{"compound": "MgSc₃Co₂", "space_group": "#123", "method": "HISS", "near-Fermi-level density of states (DOS, window half-width ≈ 0.4 eV) [states/eV per atom]": 0.338, "spin polarisation near the Fermi level [%]": 57.08, "largest single-site spin moment (m_max) [μB]": 1.652}
{"compound": "ZrIr₂Co", "space_group": "#12", "method": "LDA (VWN)", "near-Fermi-level density of states (DOS, window half-width ≈ 0.4 eV) [states/eV per atom]": 0.991}
{"compound": "Pd₂CuAgSn₈", "space_group": "#139", "method": "DFT-r2SCAN", "near-Fermi-level density of states (DOS, window half-width ≈ 0.4 eV) [states/eV per atom]": 0.389, "highest phonon frequency at q = 0 for the cell used in the calculation [cm^-1]": 153.3, "mixing enthalpy with respect to P4/mmm PdAgSn₄ and P4/mmm PdCuSn₄ [meV/atom]": 0.350}
{"compound": "AlB₂P₃", "space_group": "#156", "system": "at 7.5 GPa", "method": "DFT (LDA)", "near-Fermi-level density of states (DOS, window half-width ≈ 0.4 eV) [states/eV per atom]": 0.162}
{"compound": "rock-salt SnSb", "space_group": "Fm-3m", "method": "DFT-HSE06", "near-Fermi-level density of states (DOS, window half-width ≈ 0.4 eV) [states/eV per atom]": 0.332}
{"compound": "HfZrSn2S8", "space_group": "C2/m", "method": "optB86b-vdW", "near-Fermi-level density of states (DOS, window half-width ≈ 0.4 eV) [states/eV per atom]": 0.166}
{"compound": "V₅Ni", "space_group": "#10", "method": "DFT-PBEsol", "near-Fermi-level density of states (DOS, window half-width ≈ 0.4 eV) [states/eV per atom]": 1.235, "highest phonon frequency at q = 0 for the cell used in the calculation [cm^-1]": 304.0}
{"compound": "Co6ZnGaPb4", "space_group": "P6/mmm", "method": "GAM", "near-Fermi-level density of states (DOS, window half-width ≈ 0.4 eV) [states/eV per atom]": 1.226, "spin polarisation near the Fermi level [%]": -69.34, "largest single-site spin moment (m_max) [μB]": 1.641}